Computed values

| Compound | Symmetry | System | Method | Remark | Cell volume per atom [A^3/atom] |
|---|---|---|---|---|---|
| MnNiPt6Re | Fmm2, orthorhombic | - | r2SCAN | doubtful | 15 |
| Cu2GeS3 | Cm, monoclinic | atomic ordering with Imm2 symmetry | PBEsol | doubtful: it relaxed to a cell whose proportions differ from the given one's by over 8% | 18 |
| O2Y3 | R-3m, rhombohedral | - | r2SCAN+rVV10 | - | 18 |
| stannite CdCu2GeTe4 | - | - | GAM | - | 32 |
| ordered In0.75Al0.25Sb0.5As0.5 | P3m1, trigonal | - | LAK | - | 32 |
| Pt2SSe5Ta | P3m1, trigonal | - | rVV10 | - | 22 |
| LaYSbAs | R3m | - | optB88-vdW | - | 30 |
| Al3O14SbSi2Sr3 | P321, trigonal | under biaxial strain of -1.5% in the (0001) plane | HSE06 | - | 13 |
| CCuPS | R3m, rhombohedral | R3m chemical order, 40% hetero-pairs | PBEsol | - | 19 |
| Ag2Au4Li3 | C2/m, monoclinic | - | PBEsol | - | 16 |
| Au2Nb2V | I4/mmm, tetragonal | - | r2SCAN+SOC | - | 17 |
| GeP2Pb | I-42d, tetragonal | - | r2SCAN | - | 24 |